Calculated properties

diamond cubic Si [Fd-3m], interstitial C next to interstitial F, charge 0, spin 1/2, about Cs symmetry, nucleus: Si with 4 Si at 2.30 to 2.37 Å, 3.4 Å from the atom with the most spin, mean of 2 alike / r2SCAN on HSE06 geometries (remark: sensitive to the k-mesh; the isotropic part lacks core polarization) / isotropic ²⁹Si hyperfine coupling a -43.5 MHz / axial ²⁹Si hyperfine coupling b (A∥ = a + 2b) -6.27 MHz
4H-SiC [P6_3mc], complex formed by the H interstitial and the H interstitial, 4H polytype, charge -1, spin 1/2, about C1 symmetry, nucleus: Si with 4 C at 1.89 to 1.90 Å and 1 H at 1.90 Å, 1.9 Å from the atom with the most spin / PBEsol on HSE06 geometries (remark: this charge is never the stable one; the isotropic part lacks core polarization) / isotropic ²⁹Si hyperfine coupling a -51.1 MHz / axial ²⁹Si hyperfine coupling b (A∥ = a + 2b) 0.42 MHz